Computed values

Formula	Symmetry	System	Method	Remark	Result
unsupported 8-cation-layer Hf₀.₅Zr₀.₅O₂ (111) slab cleaved from the monoclinic P21/c phase	-	interleaved Hf and Zr planes, top and bottom surfaces each with 4 H₂O adsorbed per 49 Å² cell	one-shot HSE06 on r2SCAN+rVV10 orbitals and geometries	not checked against measurements; sensitive to the arrangement of H; the k-mesh can miss a band edge	ionization potential (IP) at the face with the higher vacuum level 7.17 eV; ionisation potential referenced to the lower of the two faces' vacuum levels 7.03 eV; EEA on the high-vacuum-level side of the film 1.66 eV; electron affinity of the surface with the lower vacuum level 1.53 eV; calculated energy band gap (counting any surface states) 5.50 eV
TiAlN2	I41/amd	neutral N vacancy, removed N referred to the pure element	r2SCAN	not checked against measurements	defect formation energy 4.16 eV
a-In–Ga–Zn–O with cation ratio In:Ga:Zn = 4:2:3	-	O atom (neighbours Ga at 1.83 Å (which has 3 O), In at 2.11 Å (6 O), In at 2.14 Å (4 O); 2.7 Å from the defect) at an O vacancy holding one H (charge 0; as H on metal; the missing O was bonded to 1 In, 1 Ga and 2 Zn; nearest metals In at 1.7 Å, In at 2.2 Å, In at 2.3 Å, Zn at 2.9 Å and Ga at 3.4 Å)	HSE06 on r2SCAN geometries	not checked against measurements; a learned potential made the glass; this form is never the stable one in HSE06	isotropic ¹⁷O hyperfine constant a_iso -34.6 MHz; oxygen-17 principal hyperfine parameter A of smallest magnitude -27.1 MHz; intermediate-magnitude principal value of the ¹⁷O hyperfine tensor -27.3 MHz; largest-magnitude ¹⁷O A-tensor principal component -49.3 MHz
reaction MoH2Cp2* → MoHCp2* + H* on Mo(321)	-	-	harmonic transition-state theory on r2SCAN+rVV10//rev-vdW-DF2	the same calculation in rev-vdW-DF2 missed its lab check on barriers; the barrier may be too low, as DFT didn't follow the whole path; it probably has a faster way to split	log10 of the forward rate coefficient in s⁻¹ at 200 °C 13.0; log10 of the forward rate coefficient in s⁻¹ at 300 °C 13.0; log10 of the forward rate coefficient in s⁻¹ at 400 °C 13.0; log10 of the reverse reaction rate per site in s⁻¹ at unit coverages and 300 °C 1.8; base-10 logarithm of the reactive sticking coefficient at 300 °C 0.0
Si₂₈B₆P₄O₇₅ model of BPSG with three B and two P for every 14 Si	-	one NH3 molecule	r2SCAN+rVV10	not checked against measurements; the glass is a bond-switching model; in some cells a lower path may be missing, or a structure isn't fully relaxed, or the barrier is only a lower bound for its path	median diffusion activation energy ED (5 cells, maximum along the most favourable pathway through the glass, measured from the most stable site) 1.52 eV; migration energy Em including zero-point energy (highest point of the easiest path across the glass, relative to the most stable site, 5-cell median) 1.43 eV
amorphous InGaZnO₄	-	O atom (neighbours Ga at 1.82 Å (which has 4 O), Zn at 1.98 Å (5 O), In at 2.26 Å (6 O), Zn at 2.29 Å (4 O); 3.9 Å from the defect) at interstitial H (charge -1; as H on metal; nearest metals Ga at 1.6 Å, Zn at 1.8 Å, Zn at 2.9 Å, Ga at 3.1 Å and Zn at 3.5 Å)	HSE06 on r2SCAN geometries	such values missed their lab check; a learned potential made the glass; usually not the lowest form at this charge; includes a lasting rearrangement of the glass; the sign means little, as η is near 1	¹⁷O QCC (C_Q) -3.51 MHz; electric field gradient asymmetry parameter 0.93
gas-phase reaction Al(N(CH3)2)(C2H5)2 → Al(N(CH3)2)(C2H5) + C2H5	-	-	a collision-limit estimate on ωB97M(2)//PBE0-D3(BJ) with Lindemann falloff	not checked against measurements	log10 of the upper limit to the rate constant in s⁻¹ at 300 °C in 100 Pa of N₂ -10.2
a-Al₂O₃ (7.2 OH/nm²) bearing O-WCl₄* from O-H* + WCl₅ → O-WCl₄* + HCl	-	reaction WCl4* + H2 → WHCl3* + HCl, 10 Pa gas pressure, 1.11 nm² cell	transition-state theory on rev-vdW-DF2//r2SCAN+rVV10	not checked against measurements; one patch of a glass that a learned potential made; the precursor's own reaction is doubtful; the slab has a lower form	Arrhenius activation energy Ea with the adsorbed state as initial state, T = 250 °C 0.91 eV; decadic logarithm of the rate coefficient in s⁻¹ for reaction out of the adsorbed state at 250 °C 2.9; log10(k_−1/s⁻¹) for the reverse step at 250 °C 8.4; Arrhenius activation energy for desorption of the gaseous product at 250 °C 0.38 eV; log10 of the first-order rate constant for desorption of the gaseous product in s⁻¹ at 250 °C 11.6; log10 of the reactive sticking probability at 250 °C -12.7
bulk diffusion of Re in fcc Ir	-	-	r2SCAN	this method missed its lab check; not relaxed in its magnetic state	energy difference between the substitutional Re–vacancy pair on Ir sites and the most stable state of Re there 1.61 eV
the reaction Al(N(CH3)2)(Me-amd)* → Al(Me-amd)* + N(CH3)2* on Al/Ir-terminated IrAl(110)	-	Me-amd: N,N'-dimethylacetamidinate	harmonic transition-state theory on RPBE//rev-vdW-DF2	-	log10 of the forward rate coefficient in s⁻¹ at 200 °C 5.3; log10 of the forward rate coefficient in s⁻¹ at 300 °C 6.7; log10 of the forward rate coefficient in s⁻¹ at 400 °C 7.7; log10 of the reverse reaction rate per site in s⁻¹ at unit coverages and 300 °C 8.3
unsupported 6-cation-layer Hf₀.₅Zr₀.₅O₂ (1̄11) slab cleaved from the monoclinic P21/c phase	-	Hf and Zr in alternate planes, bare, doped with 1 La for Hf and 1 interstitial H per 44 Å² cell, dopants in the middle layers	r2SCAN on r2SCAN+rVV10 geometries	not checked against measurements	energy of solution of hexagonal La₂O₃ with uptake of H₂O and formation of monoclinic HfO₂ 0.891 eV per La; magnitude of the doping-induced change in the vacuum-level step 0.65 eV
a-In–Ga–Zn–O with cation ratio In:Ga:Zn = 2:1:1	-	Ga atom (neighbours O at 1.85, 1.92, 1.92 and 1.95 Å; H at 1.90 Å; nearest metal In at 2.99 Å; 1.9 Å from the defect) at interstitial H (charge -1; as H on metal; nearest metals Ga at 1.9 Å, In at 2.0 Å, Zn at 2.5 Å, In at 3.0 Å and In at 3.1 Å)	r2SCAN	such values missed their lab check; a learned potential made the glass; usually not the lowest form at this charge	C_Q(⁷¹Ga) 9.1 MHz; electric field gradient asymmetry parameter 0.60
atomic I adlayer on Co/Si-terminated CoSi(100)	-	surface cell area 1.17 nm²	rev-vdW-DF2	not checked against measurements	ΔEf per adsorbate at 6.0 nm^-2 vs. I2(g), mean -1.43 eV; ΔEf per adsorbate at 6.8 nm^-2 vs. I2(g), mean -1.29 eV; ΔEf per adsorbate at 8.5 nm^-2 vs. I2(g), mean -1.06 eV
a-HfO₂	-	one He atom, in a ring of 4 Hf and 4 O atoms at the bottleneck of a single cell, with a closest contact of 2.06 Å (He–Hf), centered 1.2 Å from the nearest atom in the unperturbed amorphous structure	r2SCAN on r2SCAN+rVV10 geometries	not checked against measurements; a learned potential made the glass; bonds of the glass change	Ea for permeation (highest transition state on the easiest route through the glass vs. the free gas) 2.01 eV; migration energy Em (deepest site to the peak of the lowest-barrier path across the glass) 1.76 eV
reaction cyclo[CH2CHCHCHCHCH]* → C6H6* + H* on Si-terminated tetragonal WSi2(112)	-	-	r2SCAN+rVV10//rev-vdW-DF2	not checked against measurements	reaction energy for separately adsorbed reactants and products -0.30 eV
silicon (Si)	-	Bi–vacancy pair moving on the Si sublattice, path: the lowest for long-range travel, charge -1	r2SCAN	a change of spin could lower the barrier; this method missed its lab check	lowest principal value of the migration dipole tensor, P_saddle − ⟨P_ground⟩ with the ground state averaged over its orientations (positive when it dilates the lattice) -14.1 eV; middle principal value of the elastic dipole difference between the transition state and the orientational average of the ground state, positive for expansion -6.2 eV; max. principal value of the migration dipole tensor, transition state minus orientational average of the ground state (> 0 for expansion) 1.6 eV
titanium disilicide (TiSi₂)	Fddd, #70	(111) surface, outer planes as cut: Ti/Ti/Si/Si at depths of 0.0/0.9/1.3/2.2 Å, axes: 4.8 × 8.3 × 8.5 Å	r2SCAN+rVV10//rev-vdW-DF2	not checked against measurements	surface energy γ (at mid-range chemical potentials) 3.61 J m-2
hydrogenated a-SiC containing 42 atom % H (Si₄₀C₄₄H₆₀ supercell)	-	reaction Si-CH3 + HF → Si-F + CH4 of one molecule with one Si-CH3 bond, mean of representative bonds, n = 3	PBE0-D3(BJ) on r2SCAN+rVV10 geometries	the same calculation in r2SCAN+rVV10 missed its lab check on reaction energies; the glass is a bond-switching model	reaction energy (relative to the gas-phase molecule and pristine glass, by-product in the gas phase, negative if exothermic) -1.48 eV
vacant O site near the boundary between non-crystalline HfO₂ and non-crystalline InGaZnO₄	-	2.0 Å into the amorphous InGaZnO4 from interface 2, total charge +2, reaction: H in the O vacancy + H on a nearby anion → the vacancy + H2	r2SCAN	one path at one site in one model; an end point may not be fully relaxed; a higher saddle may be missing; the path dips below its start; not checked against measurements	Ea,fwd 1.36 eV
a-In–Ga–Zn–O with cation ratio In:Ga:Zn = 2:1:2	-	O atom (bonded to 1 In, 1 Ga and 1 Zn; 2.67 Å from the defect) at interstitial H (charge -1; as a hydroxyl; nearest metals Ga at 2.3 Å, In at 2.4 Å, In at 2.6 Å, Zn at 2.7 Å and In at 2.9 Å)	HSE06 on r2SCAN geometries	such values missed their lab check; a learned potential made the glass; metals trap two of the electrons, and in HSE06 such forms are almost never as stable as charge +1	¹⁷O QCC (C_Q) 4.88 MHz
SiO₂(101) (α-cristobalite, single SiOH: 4.9 nm⁻²)	-	C atom (in C12H34N4Zr; bonded to 2 H, N and C; one of 4 alike) of reacted Zr(NEtMe)4 (turned into C12H34N4Zr (with H2 from the slab, on O)), adsorbed at a surface density of 0.61 × 10¹⁴ per cm²	r2SCAN ΔSCF on r2SCAN+rVV10 geometries	its lab check passed, but had no case like this; other products may be lower	C 1s binding energy (referenced to the vacuum level of the adsorbate-free surface, calibrated to one measured line) 291.74 eV
aqueous-phase reaction of HF plus H₃O⁺ with the hafnium silicate model cluster Hf(OH)₃–OSi(OH)₃ that breaks the Hf–O bond	-	3 additional explicit water molecules, 1 M preassociated etchant, incoming ligand binds to the metal first	ωB97M-V/SMD//B3LYP-D4	this method missed its lab check; the metal has fewer neighbors than in many solids, so may react far more easily than its film; the metal may hold too few waters; ωB97M-V's barriers on metals are below measured ones; forms with a further bridge, which can be much lower, were left out	gas-phase ΔEel part of the activation Gibbs energy at 25 °C 99.7 kJ mol⁻¹; continuum solvation correction ΔΔG_solv to the free-energy barrier at 25 °C -51.6 kJ mol⁻¹; zero-point energy contribution to the Gibbs free energy of activation at 25 °C 4.9 kJ mol⁻¹; thermal correction to ΔH‡ at 25 °C (ZPE not included) -6.2 kJ mol⁻¹; ΔG‡ − ΔH‡ at 25 °C (entropic term, −TΔS‡) 15.9 kJ mol⁻¹
Mo₃S₃Br	R3̄, #148	r2SCAN-relaxed structure	PBEsol + Boltzmann transport with a constant mean free path	the same calculation in r2SCAN missed its lab check; a component's sign depends on the scattering that is assumed	ordinary Hall coefficient R0 at 295 K in a weak field parallel to a (negative for electron-like carriers) 2.33 ×10⁻¹⁰ m³/C; ordinary weak-field Hall coefficient at 295 K with the field along the c axis (negative for electron-like carriers) -1.17 ×10⁻¹⁰ m³/C; direction-averaged ordinary low-field Hall coefficient RH at 295 K (negative for electrons) 1.16 ×10⁻¹⁰ m³/C
Si(001)/SiO₂ interface	-	Si dangling bond (backed by three Si, a centre of the Pb family) near the interface, 0.9 Å into the Si from interface 1, total charge +1, reaction: Si-H + H on an anion → bare Si + H2	r2SCAN + harmonic transition-state theory	one path at one site in one model; the H2 is bound to the site; may include a change elsewhere in the stack; the reactants have a lower arrangement; only H's modes are counted; no tunnelling; the same calculation in HSE06 missed its lab check	kH/kD for the forward reaction at 125 °C 5.0; kH/kD for the forward reaction at 400 °C 2.8
clean (100) surface of TiN	-	S atom (bonded to 2 C, and to Ti of the surface) of intact adsorbed thiophene, adsorbed at a surface density of 0.86 × 10¹⁴ per cm²	RPBE ΔSCF on r2SCAN+rVV10 geometries	not checked against measurements	core-level S 2p3/2 binding-energy shift (relative to S bonded to 2 C in gaseous thiophene, after adding the adsorbate-free surface's work function) -4.06 eV
cubic cadmium sulphide	F4̄3m, #216	Cu atom occupying a Cd lattice site (Cu_Cd)	HSE06	a further charge may be stable; this method missed its lab check	maximum stable charge state 0.00 e; lowest thermodynamically stable charge state -1 e
the aqueous oxidation of the Si-Si bond of SiH(SiH3)(OH)-SiH3 (a cluster model of silicon) by H2O2	-	3 further explicit waters, etchant at 1 mol/L, one-step oxidation	B3LYP-D4/C-PCM	this method missed its lab check; a lower path may exist	Gibbs free energy increase at 25 °C between the two points that define the ωB97M-V barrier 100.6 kJ mol⁻¹
gaseous MoH2F4⁻	-	doublet, anion of: tetrafluorodihydridomolybdenum	ωB97X-D3(BJ)	-	distance between the central Mo atom and a coordinating H atom 1.651 Å; distance from the Mo centre to the nearest ligand F atom 1.917 Å; longest centre–ligand distance r_max(Mo–F) 1.932 Å; F-Mo-F bond angle (min.) 89 degrees; largest F–Mo–F bond angle 173 degrees; minimum F-Mo-H angle 79 degrees
amorphous In-Ga-Zn oxide (In:Ga:Zn = 1:1:2)	-	O atom (bonded to 2 In and 2 Zn; 2.34 Å from the defect) at an O vacancy holding two H (charge 0; as two H on metals; the missing O was bonded to 3 In and 1 Zn; nearest metals In at 2.1 Å, Zn at 2.3 Å, In at 2.5 Å, In at 2.6 Å and Zn at 3.4 Å)	LAK on r2SCAN geometries	such values missed their lab check; a learned potential made the glass; includes a lasting rearrangement of the glass	¹⁷O QCC (C_Q) 2.56 MHz
F-covered RuAl(110) at a coverage of 12.0 F atoms/nm², starting from the clean surface	-	reaction HF(g) → F(surface) + 1/2 H2(g), 1.00 nm² surface cell	RPBE//r2SCAN+rVV10	r2SCAN+rVV10 missed its lab check; a rebuilt layer, which a real surface needn't reach; r2SCAN+rVV10's magnetism here may be an artefact	cumulative average reaction energy up to this coverage, starting from zero -1.06 eV
rutile titanium dioxide	-	Se atom occupying an O lattice site (Se_O)	DD-RSH-CAM	-	shortest Se–O separation, defect charge +6 1.68 Å; selenium displacement from the lattice site in the +6 charge state 1.61 Å; shortest Se–O separation, defect charge +4 1.72 Å; selenium displacement from the lattice site in the +4 charge state 1.52 Å; shortest Se–Ti separation, defect charge 0 2.38 Å; selenium displacement from the lattice site in the 0 charge state 0.51 Å
bare Cu(111) slab	-	reaction [C4H9O3P]H* + Hf(NEtMe)4 → [C4H9O3P]Hf(NEtMe)3* + HNEtMe (Hf(NEtMe)4 = tetrakis(ethylmethylamido)hafnium) at a full inhibitor layer of butylphosphonic acid (bound by BuPO3H2 → PC4H10O3* + ½ H2; 5.4 per nm²), less one molecule per cell,, 1.48 nm² supercell	r2SCAN+rVV10	an unconfirmed saddle; the reference layer relaxed to a lower form	QTAIM charge of the reacting O atom at the transition state -1.56 e; QTAIM charge of the reacting H atom at the transition state 0.45 e; QTAIM charge of the reacting Hf atom at the transition state 2.41 e; QTAIM charge of the reacting N atom at the transition state -1.19 e